Simulation summary

Within TM, an In substitutional on Ir in Ir3V (space group Pm-3m) (1 in 24) (remark: doubtful: it includes the strain energy of another functional's geometry) is found to have a substitution energy E_sub of 1.35 eV. The neutral Au vacancy (site 3 of 3) in Au3Pd (space group Pmm2) (32-atom cell) was studied in r2SCAN meta-GGA, where its electronic DOS in a window of about ±0.4 eV centered on the Fermi energy equals 0.357 states/eV per atom. Within r2SCAN meta-GGA, NSiZr3 (space group Cmcm) is found to have an electronic DOS in a window of about ±0.2 eV centered on the Fermi energy of 0.433 states/eV per atom. A thin (11-20)-oriented layer of ordered Mg0.5Hg0.5I (about 8 Å thick (on the ordered crystal's own axes)) was studied in rMS-RPBEl, where its computed lowest direct band-gap energy E_dir equals 2.351 eV. A Pb substitutional on In (site 2 of 2) in ordered In0.75Ga0.25As (space group Pmm2) (1 in 12) was studied in PET-OMAD-S (machine-learned potential), where its substitution energy E_sub equals 1.04 eV. Within DFT-LDA, hexagonal GaTe (space group P63/mmc) is found to have an electronic DOS in a window of about ±0.4 eV centered on the Fermi energy of 0.042 states/eV per atom. Within DFT-LDA, a Co substitutional on Zn in MgSnZn (space group Cmc21) (1 in 8) (remark: doubtful: it includes the strain energy of another functional's geometry) is found to have a substitution energy E_sub of 0.25 eV. Within DFT (PBEsol), a Lu substitutional on Ti in cubic S2Ti (1 in 16) is found to have a substitution energy E_sub of -0.09 eV. Within r2SCAN meta-GGA, Cu2InSn (space group Pmmn) is found to have an a-axis length of 4.116 Å, a b-axis length of 5.031 Å, a cell length c of 7.134 Å, a crystallographic density Dx of 8.106 g cm⁻³, an average nearest-neighbor distance of 2.592 Å and a minimum nearest-neighbour distance of 2.498 Å. Within HSE06 hybrid DFT, AsS2Y3 (space group Immm) is found to have an electronic DOS in a window of about ±0.4 eV centered on the Fermi energy of 0.322 states/eV per atom. Within rVV10, the neutral Zr vacancy in Br6CuZr (space group C2) (32-atom cell) (remark: doubtful) is found to have a computed widest band gap in the vicinity of the Fermi level of 0.745 eV. IrPt4Rh3Sc4Zn4 (space group P-43m) was studied in OFR2, where its electronic DOS in a window of about ±0.4 eV centered on the Fermi energy equals 0.424 states/eV per atom. Within DFT (PBEsol), a Si substitutional on Ti in delta-NTi (1 in 27) is found to have a substitution energy E_sub of 3.32 eV. Within r2SCAN meta-GGA, the (110) face of FePt8 (space group I4/mmm) (11.7 Å film) is found to have an electronic DOS in a window of about ±0.2 eV centered on the Fermi energy of 0.926 states/eV per atom, a spin polarization near the Fermi level of -2.00 % and a max. atomic spin moment ms of 3.590 Bohr magnetons. Within HSE06 hybrid DFT, Mn substituting for W (14-fold site) in TaW7 (space group Pm-3) (7.14% Mn) is found to have an electronic DOS in a window of about ±0.4 eV centered on the Fermi energy of 0.379 states/eV per atom. The (110) face of CoFe3MnNi (space group P4mm) (6.9 Å film) was studied in r2SCAN meta-GGA, where its electronic DOS in a window of about ±0.2 eV centered on the Fermi energy equals 0.754 states/eV per atom, its spin polarization near the Fermi level equals -53.08 % and its max. atomic spin moment ms equals 3.829 Bohr magnetons.